ScMo3 (P3m1) was studied in r2SCAN, where its bulk modulus equals 185 GPa.
potassium titanium nitride (KTi₃N₄) (P3m1) was studied in r2SCAN, where its calculated band gap equals 0.00 eV.
An interstitial hydrogen atom (Hᵢ) in iron nickel silicide (FeNiSi₂) (P2₁) was studied in r2SCAN, where its binding energy of one added H atom equals -0.94 eV, its volume that one added H atom takes up equals 1.3 Å³ and its change of the cell's net moment with one H atom added equals 0.00 μB.
Within r2SCAN, yttrium nickel germanide (Y₂NiGe₃) (Fddd) is found to have a mean energy of a set of vacancies of 1.58 eV.
Within r2SCAN+U+rVV10, Cu2 Ge3 O8 (C2/m) is found to have a volume of 10.2 Å³ per atom.
Within r2SCAN, the (0001) surface of zinc titanium nitride (Zn₈Ti₁₂N₉) (P3̄) is found to have a surface energy of 0.67 J/m².
Within PBEsol, Sc7In2N7 (I4/mmm) is found to have a volume of 13.1 Å³ per atom.
The (001) surface of CaCu₉In₂ intermetallic (P4/mbm) was studied in r2SCAN, where its surface energy equals 1.25 J/m².
Within r2SCAN, lithium magnesium tantalum oxide (Li₃MgTaO₅) (P1̄) is found to have a shear modulus of 68 GPa and a Young's modulus of 169 GPa.
Hf1 Lu7 O48 Sb1 W11 (P1) was studied in r2SCAN, where its bulk modulus equals 32 GPa.
Within HSE06, O2 Si1 (I4̄3m) is found to have a calculated band gap of 7.50 eV. When O2 Si1 (quartz, P3121) is measured, the band gap is 9.0 eV (approximate).
Within r2SCAN, the (011̄2) surface of LiCuAl intermetallic (P3̄m1) is found to have a work function of 3.41 eV.